DFT results

Compound; Space group; Method; Bandwidth of hyperbolic dispersion [eV]; Average interband ε₂ between 800 and 2500 nm
monoclinic Mg3AuGa3; C2/m; r2SCAN meta-GGA; 0.00; 41